KNa₂Sb (Fm3̄m, no. 225) by HSE12 => cell volume per atom 28.7 Å^3/atom
BaIr2As2 (I4/mmm) by HSE06 => heat of formation -0.79 eV per atom
pyrochlore Lu₂V₂O₇, uniaxial strain ∥ [110]: +1.2% by r²SCAN+D3(BJ) => calculated energy gap 0.00 eV
Cs2PoCl6 (Fm-3m) by LDA => calculated energy gap 3.09 eV
BaIrGe (P4/nmm, no. 129) by r²SCAN => cell volume per atom 29.5 Å^3/atom
Ca2MgS3 (P-3m1) by PBEsol => elastic Debye temperature θ_D 478.1 K
FeSi (P6/mmm, no. 191), lattice fixed to that of FeGe by r²SCAN => N(E) within ~0.2 eV of E_F 0.562 states/eV per atom, DOS spin polarization near E_F -2.54 %, highest spin magnetic moment among all atomic sites 2.331 μB
RbLiSnCl₆ (P312, no. 149), 3 GPa by r²SCAN (remark: without LO-TO splitting) => maximum zone-center phonon frequency (no LO-TO splitting) 344 cm-1